First-principles data

| compound | system | method | remark | NQCC C_Q for ¹⁷O [MHz] | asymmetry parameter of the nuclear quadrupole interaction |
|---|---|---|---|---|---|
| amorphous InGaZnO4 generated with a cooling rate of 3 K/ps | O atom (bonded to 1 In and 3 Ga; 3.67 Å from the defect) at interstitial H (charge -1; as a hydroxyl; nearest metals Ga at 2.4 Å, Zn at 2.5 Å, Zn at 2.9 Å, Zn at 2.9 Å and Ga at 3.1 Å) | r²SCAN | such values missed their lab check; a learned potential made the glass; metals trap two of the electrons, and in HSE06 such forms are almost never as stable as charge +1 | -3.29 | 0.87 |